Computed values

pristine W(110) compared with an amorphous Si3N4 surface carrying 4.3 NH2 and 4.3 NH groups per nm², initial uptake of Mo(CO)6 after the inhibitor butyl(dimethylamino)dimethylsilane (100 Pa; a layer with a one-molecule gap in each cell wherever it stays), at 10 Pa precursor
functional: transition-state theory on r²SCAN+rVV10 (no better than guessing on published processes)
remark: this method missed its lab check on sticking probabilities; first steps on ideal surfaces, not a film's selectivity; one patch of a glass that a learned potential made; the slab has a lower form; this approach missed its lab check on selectivity; uptake on W(110) is rough
log10 of the uptake rate on W(110) over that on Si3N4 (150 °C): 11.8
log10 of the uptake rate on W(110) over that on Si3N4 (250 °C): 10.3
log10 of the uptake rate on W(110) over that on Si3N4 (350 °C): 9.3

SiOCN (amorphous, 11 at% H, model formula Si40O40N18C10H14), reaction Si-C + H2O → Si-OH + H-C of one molecule with one Si-C bond, averaged over 3 representative bonds
functional: r²SCAN on r²SCAN+rVV10 geometries
remark: barely checked against measurements; the glass is a bond-switching model; probably about 0.2 eV too low, to judge by coupled cluster on molecules
transition-state energy (relative to the free gas and the empty glass): 1.81 eV
activation barrier (from the molecule's lowest state beside the bond): 2.16 eV

monoclinic hafnium dioxide, Te replacing O, charge 0, on the O site with 3 Hf at 2.04 to 2.14 Å, atom: O with 4 Hf at 2.03 to 2.27 Å, 4.4 Å from the defect
functional: DFT-r2SCAN
Bader charge of O (ground state): -1.32 e
change in the Bader charge of O (from the perfect crystal): 0.03 e

wurtzite Al0.75Sc0.25N co-doped with Ca (4.17% of cation sites) and Hf (4.17% of cation sites), no applied stress, one SQS realization with cell contents Al32Sc12Hf2Ca2N48
functional: DFT-PBEsol
remark: the same calculation in r2SCAN+rVV10 missed its lab check
optical permittivity perpendicular to c: 5.41
optical permittivity along c: 5.70

amorphous form of Ga2O3, O atom (bonded to 3 Ga; 3.09 Å from the defect) (the higher in shift of 2 such) at an O vacancy (charge +2; the missing O was bonded to 3 Ga; nearest metals Ga at 2.6 Å, Ga at 2.8 Å, Ga at 2.8 Å, Ga at 3.0 Å and Ga at 3.2 Å)
functional: DFT-r2SCAN
remark: not checked against measurements; a learned potential made the glass; without the cell's charged background, about 0.2 eV higher per unit of positive charge; with the core hole its sign may differ
initial-state O 1s binding-energy shift (relative to its element's mean in the defect-free film): 0.89 eV
initial-state O 1s binding-energy shift (relative to the same atom without the defect): 0.34 eV

gas-phase reaction CoCp(CO)(OH2) → CoCp(CO) + H2O
functional: a collision-limit estimate on r²SCAN-D4//PBE0-D3(BJ)
remark: not checked against measurements; a ground state's spin is unsure
log10 of an upper bound on the high-pressure rate constant in s⁻¹ (200 °C): 12.9

amorphous form of In2O3, In atom (neighbours O at 2.07, 2.10, 2.13 and 2.22 Å; H at 1.94 Å; nearest metal In at 3.30 Å; 1.94 Å from the defect) at an O vacancy holding two H (charge +2; as one H on metal and a hydroxyl; the missing O was bonded to 4 In; nearest metals In at 2.0 Å, In at 2.1 Å, In at 2.7 Å, In at 2.8 Å and In at 3.8 Å)
functional: LAK ΔSCF on r²SCAN geometries
remark: not checked against measurements; a learned potential made the glass; without the cell's charged background, about 0.2 eV higher per unit of positive charge
core-level In 3d binding-energy shift (relative to its element's mean in the defect-free film): 0.47 eV

a free-standing (001) film of 6 cation layers cut from anatase (I41/amd) TiO2, at -2% biaxial strain, bare
functional: one-shot HSE06 on r²SCAN+rVV10 orbitals and geometries
remark: not checked against measurements
surface energy (mean of both faces, relative to the equally strained crystal): 1.01 J/m2

amorphous InGaZnO4 of low density (5.24 g/cm³), O atom (neighbours In at 2.05 Å (which has 5 O), Zn at 2.06 Å (4 O), Zn at 2.06 Å (4 O), Zn at 2.09 Å (4 O)), defect-free, quenched sample 4, 1 eV broadening, energy scale calibrated to ZnO's measured peak
functional: LAK with a full core hole on r²SCAN geometries
remark: not checked against measurements; a learned potential made the glass
peak cross-section of the O K-edge absorption (1st of 4 peaks): 1.02 Mb
peak cross-section of the O K-edge absorption (2nd of 4 peaks): 1.02 Mb
peak cross-section of the O K-edge absorption (3rd of 4 peaks): 0.37 Mb
peak cross-section of the O K-edge absorption (4th of 4 peaks): 0.39 Mb

conversion of hexafluoroacetylacetonate and H2O to hexafluoroacetylacetone (enol) and OH on ruthenium (0001) (all species adsorbed), Hhfac: hexafluoroacetylacetone (enol), hfac: hexafluoroacetylacetonate
functional: rev-vdW-DF2
O-H distance in the transition state (breaking bond): 1.41 Å
O-H distance in the transition state (forming bond): 1.09 Å
magnitude of the transition state's imaginary frequency (rigid slab): 256 cm-1
net Bader charge on the adsorbate in the transition state: -1.51 e
zero-point correction to the forward barrier: -0.07 eV

silicon carbide (P63mc), Al_i at the 90° Si-core Shockley partial in the basal plane, 4H polytype, Burgers vector 1/3⟨1-100⟩, line along ⟨11-20⟩, glide plane (0001), core structure: glide set, with the double-period reconstruction, one defect per 12.3 Å of line
functional: DFT-r2SCAN
distance from Al to its nearest atom (at the core, charge +1): 1.93 Å
Löwdin charge of Al (at the core, charge +1): 0.84 e
distance of its best site from the core's centre (charge +1): 2.3 Å
excess Voronoi volume of its best site in the clean core (charge +1): 5.9 %

MoH2 adsorbed on Si-terminated t-MoSi2(112)
functional: r²SCAN+rVV10//rev-vdW-DF2
remark: the same calculation in rev-vdW-DF2 missed its lab check
formation energy (against Mo(s) and H2(g)): -0.46 eV